| compound | space group | system | experiment | functional | remark | formation energy per atom [eV atom⁻¹] |
|---|---|---|---|---|---|---|
| GaAlN2 | C2/m | - | - | DFT-LDA | doubtful: it includes the strain energy of another functional's geometry | -0.98 |
| Co4Cu3 | R-3m | - | - | DFT (PBEsol) | - | 0.07 |
| BaMoSbO6 | P-31c | - | - | DFT-LDA | doubtful: it includes the strain energy of another functional's geometry | -2.31 |
| RuNiCo6 | Pmm2 | - | - | DFT (PBEsol) | - | 0.06 |
| ZnAg2SiTe3S | P1 | - | - | hybrid DFT (HSE06) | - | -0.35 |
| U3Si | I4/mmm | started as Fmmm | U3Si (I4/mcm): formation enthalpy -0.239 eV/atom (298 K) | PET-OMat-S (machine-learned potential) | - | -0.26 |
| LaMnRuP2 | C2 | - | - | SevenNet-l3i5 (machine-learned potential) | - | -0.96 |
| CaBiO3 | R-3 | - | - | PBEsol+D3(BJ) | doubtful: it includes the strain energy of another functional's geometry | -1.96 |
| CsNa2TaTeSe3 | Cm | - | - | LAK | doubtful: it includes the strain energy of another functional's geometry | -1.15 |
| AlSb | Cm | - | AlSb (F-43m): formation enthalpy -50.4 kJ/mol (298 K) | hybrid DFT (HSE06) | doubtful: it includes the strain energy of another functional's geometry | 0.14 |
| Au3AsS4 | Pmn2_1 | - | - | PBEsol+D3 | doubtful: it includes the strain energy of another functional's geometry | 0.07 |
| HfZrV2Se8 | P2/m | - | - | r2SCAN+D3(BJ) | doubtful: it includes the strain energy of another functional's geometry | -1.15 |
| LiBaSbICl5 | P1 | - | - | DFT (PBEsol) | - | -1.59 |
| Mg2ScIn3 | Cmmm | - | - | DFT-LDA | doubtful: it includes the strain energy of another functional's geometry | -0.33 |
| Nb3Co2Al3 | P-62m | - | - | DFT (PBEsol) | - | -0.28 |
| Sr2PdH4 | I4/mmm | - | - | hybrid DFT (HSE06) | doubtful: it includes the strain energy of another functional's geometry | -0.62 |